DFT results

When MgGaAlSe4 [I-4] is calculated with r2SCAN+rVV10, the magnetic moment is 0.00 Bohr magnetons per atom.
We ran DFT-r2SCAN on pyrite-type PdAs2 and found that its magnetic moment is 0.00 Bohr magnetons per atom.
When Zn2Au2Ca3P4 [P-3m1] is calculated with DFT-r2SCAN, the magnetic moment is 0.00 Bohr magnetons per atom.
When Sn5Sc2 [Pmmn] is calculated with DFT-PBEsol, the magnetic moment is 0.00 Bohr magnetons per atom.
When Mn3Pd5 [P4/mmm] is calculated with DFT-r2SCAN, the magnetic moment is 0.54 Bohr magnetons per atom.
When Zr2SrRaO6 [P4/mmm] is calculated with r2SCANh, the magnetic moment is 0.00 Bohr magnetons per atom.
When Ag3SbS4 [Pmn21] is calculated with DFT-r2SCAN, the magnetic moment is 0.00 Bohr magnetons per atom.
We ran DFT-HSE06 on MgPr2GeO6 [P21/c] (remark: 4f moments left out) and found that its magnetic moment is 0.00 Bohr magnetons per atom.